When Co3Pd2Ge3 [P3m1] is calculated with PBEsol, the average DOS within approximately ±0.2 eV of the Fermi level is 0.781 states/eV per atom, the spin polarisation of the electronic states near the Fermi level is -12.07 %, the highest spin moment of any atom is 1.215 μ_B, the MAE (positive for easy axis) is 0.004 meV per atom, the K_MCA (> 0 for an easy axis) is 0.051 MJ/m³ and the orbital contribution to the magnetic moment of the most magnetic element is 0.054 μ_B. We ran PBEsol on TaTi [Pmmn] (on the lattice of TiMo) and found that its average DOS within approximately ±0.2 eV of the Fermi level is 1.473 states/eV per atom, its Voigt–Reuss–Hill shear modulus is 40.34 GPa, its E_Hill is 113.6 GPa, its polycrystalline Poisson's ratio ν (Hill average) is 0.408, its polycrystalline longitudinal elastic wave velocity vl is 4.634 km s⁻¹ and its S-wave velocity of the polycrystalline material is 1.824 km s⁻¹. We ran GFN1-xTB (tight binding) on Ge2SiC [R-3m] and found that its average DOS within approximately ±0.2 eV of the Fermi level is 0.513 states/eV per atom. We ran r²SCAN on Pb2Mg2CsAs3 [Pmmm] (on the lattice of CsMg2Cd2As3) and found that its average DOS within approximately ±0.2 eV of the Fermi level is 0.142 states/eV per atom. When TaSiSe2 [P63/mmc] is calculated with r2SCAN+SOC, the average DOS within approximately ±0.2 eV of the Fermi level is 0.334 states/eV per atom. When Nb2MoPt [P4/mmm] is calculated with WC, the average DOS within approximately ±0.2 eV of the Fermi level is 0.927 states/eV per atom and the average vF is 3.856 10⁵ m/s. When Rh3MnHf4 [P4/mmm] is calculated with WC, the average DOS within approximately ±0.2 eV of the Fermi level is 0.657 states/eV per atom. We ran PBEsol on Cd4Pd2Y3 [C2/m] and found that its average DOS within approximately ±0.2 eV of the Fermi level is 0.475 states/eV per atom. We ran PBEsol on AlCd8 [I4/mmm] and found that its average DOS within approximately ±0.2 eV of the Fermi level is 0.326 states/eV per atom. We ran optB88-vdW on Mo4Co2Ta3 [P-3m1] and found that its average DOS within approximately ±0.2 eV of the Fermi level is 1.049 states/eV per atom, its spin polarisation of the electronic states near the Fermi level is 9.91 % and its highest spin moment of any atom is 1.222 μ_B. We ran LDA on VSi4 [Im-3m] and found that its average DOS within approximately ±0.2 eV of the Fermi level is 0.529 states/eV per atom. We ran PBEsol on GaHgLa [P63/mmc] and found that its average DOS within approximately ±0.2 eV of the Fermi level is 0.793 states/eV per atom, its Voigt–Reuss–Hill shear modulus is 35.23 GPa, its E_Hill is 89.77 GPa, its elastic stiffness c11 is 142.5 GPa, its elastic stiffness c12 is 45.38 GPa and its elastic stiffness c13 is 52.05 GPa.